At the binary-encounter-Bethe (BEB) theory on G0W0 levels//ωB97X-D3(BJ) level, gaseous P(iPr)Cl2 (name: dichloro(isopropyl)phosphine) (remark: this method missed its lab check) shows a maximum total electron ionization cross section σ_max of 19.1 Å².
According to binary-encounter-Bethe (BEB) theory on Hartree-Fock orbitals with an ωB97M-V threshold, gaseous CaBr2 (name: calcium dibromide) (remark: this method missed its lab check) has a maximum total electron ionization cross section σ_max of 12.2 Å².
At the binary-encounter-Bethe (BEB) theory on G0W0 levels//ωB97X-D3(BJ) level, gaseous HfMeCl (name: chloro(methyl)hafnium) (remark: not checked against measurements) shows a maximum total electron ionization cross section σ_max of 12.7 Å² and an electron impact energy at maximum σ_ion of 61 eV.
According to binary-encounter-Bethe (BEB) theory on G0W0 levels//ωB97X-D3(BJ), gaseous GeH (name: germylidyne radical) (remark: this method missed its lab check) has a maximum total electron ionization cross section σ_max of 5.07 Å².